First-principles data

According to r2SCAN, under hydrostatic pressure, NaAuF4 [P4/mbm] has a bulk modulus B under hydrostatic conditions of 37 GPa.
At the r2SCAN+rVV10, under hydrostatic pressure level, fluorite-type SrBr2 shows a bulk modulus B under hydrostatic conditions of 33 GPa.
According to r2SCAN, under hydrostatic pressure, Cs3AgGe4 [Pmmn] has a bulk modulus B under hydrostatic conditions of 16 GPa.
At the r2SCAN+rVV10, under hydrostatic pressure level, NaPb2SbTe4 [C2/m] shows a bulk modulus B under hydrostatic conditions of 35 GPa.
According to r2SCAN+rVV10, under hydrostatic pressure, Li2SnGeS4 [Cm] has a bulk modulus B under hydrostatic conditions of 29 GPa.